## monoclinic Ga₂O₃, substitutional Ge on the Ga site complexed with substitutional N on the O site, charge 0, at a 4-fold site of Ga and a 4-fold site of O, Cs symmetry
PBEsol at r²SCAN's lattice results
nitrogen–germanium bond distance in the defect center: 1.794 angstrom

## uncovered (111) face of rhodium, surface Rh atom (bonded to 9 Rh, and to Cl and W of the adsorbate; 0.1 Å above the adsorbate-free surface's top heavy atom) beside reacted WOCl4 (split into Cl2OW (on Rh) and 2 × Cl (on Rh)), coverage 1.01 per nm²
r²SCAN on r²SCAN+rVV10 geometries results
remark: other products may be lower
atoms-in-molecules (AIM) charge on Rh in the ground state: -0.06 e
QTAIM charge of Rh in the presence of the core hole, including the hole's charge: -0.16 e

## gaseous BeF, name: beryllium monofluoride
binary-encounter-Bethe (BEB) theory on G0W0 levels//ωB97X-D3(BJ) results
remark: not checked against measurements
Maxwell-averaged electron ionisation rate coefficient ⟨σv⟩ at Te = 2 eV: 1.5e-16 m³/s
Maxwell-averaged electron ionisation rate coefficient ⟨σv⟩ at Te = 3 eV: 9.6e-16 m³/s
Maxwell-averaged electron ionisation rate coefficient ⟨σv⟩ at Te = 5 eV: 5.1e-15 m³/s
Maxwell-averaged electron ionisation rate coefficient ⟨σv⟩ at Te = 10 eV: 2.3e-14 m³/s

## atomic N adsorbed on bare tetragonal SrTiO3(001), SrO-ended, coverage 0.83 per nm²
r²SCAN+rVV10 results
remark: not checked against measurements; the real surface's reconstruction is left out; a bond of the surface opens
adsorption energy (negative if bound): -2.21 eV
adsorption energy relative to ½ N₂: 2.59 eV